Crystal, Symmetry, Theory, Incompressibility [GPa]
LiYTe₂, P4/mmm, PET-OMat-S (machine-learned potential), 43
FePd₂Cu, P4/mmm, MACE-MPA-0 (machine-learned potential), 159